Calculations on a hydrogen interstitial complexed with interstitial oxygen in bixbyite indium(III) oxide in Ia-3 (q = +1) with DFT (r2SCAN) (remark: such values missed their lab check) yield an initial-state O 1s core-level shift ΔEB with respect to the perfect crystal for the atom at 0.7 Å from the defect centre of 2.18 eV, an initial-state O 1s core-level binding-energy shift relative to the perfect crystal (single atom 1.7 Å from the defect center, lower value of the 2 inequivalent sites at that distance) of 1.24 eV, an O 1s BE(defective) − BE(pristine), initial state only, single atom, higher-valued of 2 kinds of site at 1.7 Å from the defect centre of 2.37 eV, an initial-state O 1s core-level shift ΔEB with respect to the perfect crystal for the atom at 2.6 Å from the defect centre of 0.29 eV, an initial-state O 1s core-level shift ΔEB with respect to the perfect crystal for the atom at 3.0 Å from the defect centre of 0.34 eV and an initial-state O 1s core-level shift ΔEB with respect to the perfect crystal for the atom at 3.2 Å from the defect centre of 0.53 eV.
Calculations on SrSnO3 (perovskite) ((110)-oriented film under 0% biaxial strain, Pnma phase) with r²SCAN+rVV10 (remark: not checked against measurements; functionals give different space groups) yield a VBM O fraction of 0.95, an O contribution to the conduction band minimum of 0.49 and a Sn contribution to the conduction band minimum of 0.46.
With CCSD(T)//ωB97X-D3(BJ), we obtain for the gas-phase dissociative ionization e⁻ + EtCHO → CH3CH2CO + H⁺ + 2 e⁻ (parent molecule: propanal) a thermochemical onset at 0 K of 17.38 eV.
Calculations on the ligand transfer F* + SiCl3(CH3) → Cl* + SiFCl2(CH3), which hands Cl to a top Si atom (originally bonded to 3 O and 1 F) on α-cristobalite SiO2(101) with 4.9 F per nm² (1.63 nm² cell) with ωB97M-V//r²SCAN+rVV10 (remark: r2SCAN+rVV10 missed its lab check on barriers) yield an intrinsic activation energy (relative to the adsorbed reactant) of 2.06 eV, an energy of the transition state relative to the isolated reactants of 1.65 eV, a reverse barrier height referenced to the adsorbed products of 1.95 eV and an overall activation energy with desorption included, taken as the largest climb from any state to a later one of 2.06 eV.